First-principles data

formula & symmetry & functional & result \\
\hline
CaLaZnIn & F-43m & sX-LDA & DOS within ~0.2 eV of EF 0.439 states/eV per atom; average Fermi velocity 4.997 10⁵ m/s \\
Fr2MoOCl5 & I4mm & GGA-PBEsol & second-order elastic constant C33 18.54 GPa; second-order elastic constant C44 6.93 GPa; maximum local spin moment 0.443 Bohr magnetons; Poisson's ratio (Voigt–Reuss–Hill average) 0.279; aggregate compressional wave velocity VP 2.013 km s⁻¹; aggregate shear-wave velocity VS 1.114 km s⁻¹ \\